First-principles data

crystal; space group; system; method; result
Sr3CuCrO6; C2/c; -; DFT (r2SCAN); net magnetic moment μ 0.0 μB per atom
Sc2Y2AlN5; R3m; (0001) in-plane biaxial strain of +2.25%, no out-of-plane cell relaxation; DFT-PBEsol; "mean distance to the closest neighbouring atom 2.288 angstrom; smallest first-neighbour distance of nitrogen 2.206 angstrom; longest N bond length in the first coordination shell 2.395 angstrom"